We ran r²SCAN on a neutral C interstitial defect in Ti3MoAl8 (No. 44) (24-atom cell) and found that its N(E) within ~0.4 eV of E_F is 0.476 states/eV per atom.
When Cd4STeSe2 (No. 6) is calculated with PET-OMat-S+D3(BJ) (machine-learned potential), the volume is 29 A^3/atom.
We ran PET-OMat-S (machine-learned potential) on Ge3C (No. 187) and found that its volume is 18 A^3/atom.
We ran HSE06 on rhombohedral BiI3 (R-3) and found that its theoretical band gap is 3.0 eV. Experiment gives it a band gap of 1.67 eV.